| formula | space group | case | theory | result | measured |
|---|---|---|---|---|---|
| CSi3 | R3m | (11-20) surface plane, t_film = 10.0 Å | WC | WF 4.64 eV | - |
| HfNb3O8 | Immm | N on the O site (site 3 of 5), substitution level 1/16 | DFT (r2SCAN) | density of electronic states g(E) within roughly 0.4 eV on either side of the Fermi level 0.191 states/eV per atom | - |
| rock-salt RbBr | Fm-3m | (001) surface, 13.6 Å film | SCAN | calculated minimum direct band gap 4.954 eV | bulk RbBr (Fm-3m): band gap 7.7 eV (single crystal) |
| Hg4S3Te | P-4m2 | Bi on the Hg site (next to 4 S), 12.5% Bi doping | DFT (PBE) | calculated largest eigenvalue gap in the neighborhood of the Fermi level 0.429 eV; calculated E_gap (HOMO-LUMO) 0.000 eV | - |
| Al2Ru | P4/mmm | neutral native Ru interstitial, supercell of 24 atoms, under ruthenium-rich conditions | SevenNet-0 (machine-learned potential) | formation energy E_f -0.70 eV | - |
| Li2Si | R-3m | neutral native Li interstitial, supercell of 24 atoms, under silicon-rich conditions | DFT (PBE) | formation energy E_f -0.38 eV | - |
| cubic CdSe | F-43m | (110) surface plane, t_film = 11.0 Å | HSE06@PBE | calculated E_gap 1.96 eV | bulk CdSe (zincblende, F-43m): band gap 1.7 eV (300 K) |
| PbSnSi4C5Ge | Cm | - | PET-OMAD-S (machine-learned potential) | G_Hill 78.56 GPa; VRH Young's modulus 199.0 GPa; highest Γ-point phonon frequency of the simulation cell 764.0 1/cm; Voigt-Reuss-Hill Poisson ratio ν_VRH 0.267; longitudinal acoustic velocity (polycrystalline average) 6.560 km/s; polycrystalline shear wave velocity 3.701 km/s | - |
| W4As3Te2I3 | Pm | - | DFT (LDA) | density of electronic states g(E) within roughly 0.4 eV on either side of the Fermi level 0.467 states/eV per atom | - |
| MoZr3C4 | R-3m | neutral Mo-on-Zr antisite (site 1 of 2), calculated in a cell of 32 atoms | DFT (r2SCAN) | avg. 1NN radial relaxation around the defect (+ outward, − inward) -0.091 Å; displacement d_max of the most displaced host atom 0.247 Å | - |
| pyrite-type IrO2 | - | (001) surface plane, t_film = 7.3 Å | DFT (PBEsol) | E_surf 2.05 J/m2 | - |
| In6P5As | Cm | (010) surface plane, t_film = 12.5 Å | DFT (PBEsol) | calculated E_gap 0.95 eV | - |
| InGaN2 | P3m1 | Zn substituting for Ga, 1 in 9 | DFT (PBE) | length of lattice vector a 3.398 Å; c 5.571 Å; ⟨dNN⟩ (dopant site, 4-fold coordination) 2.101 Å; relative change in volume per atom 0.187 % | - |
| NaGaTe2 | I4/mcm | - | DFT (PBEsol) | volume 27.6 Å3/atom | - |
| Mn2LaSi2 | I4/mmm | (101) surface plane, t_film = 11.3 Å | DFT (PBE) | average nearest-neighbor distance ⟨dNN⟩ 2.500 Å; geometric slab thickness excluding atomic radii 10.18 Å; minimum distance between any two atoms 2.321 Å | - |
| theta-Al2O3 | C2/m | (100) surface, 17.4 Å film | TPSS | calculated minimum direct band gap 4.552 eV | bulk Al2O3 (α, R-3c): band gap 8.7 eV (single crystal) |